DFT results

| compound | space group | theory | computed band gap [eV] |
|---|---|---|---|
| Sr₂HfGeO₆ | #87 | HSE06 | 6.40 |